Simulation summary

crystal, symmetry, functional, lattice parameter a [Å], c-axis lattice parameter [Å], density [g/cm³], average nearest-neighbor distance ⟨dNN⟩ [Å], average distance from Ga to its 12 nearest neighbors [Å]
Ga2ZnV, "I-4m2, No. 119", r²SCAN, 3.643, 8.596, 7.446, 2.576, 2.737